HSE06 run on lutetium bismuth oxide (Lu2BiO) in #129 finished: ρ_calc = 11.36 g/cc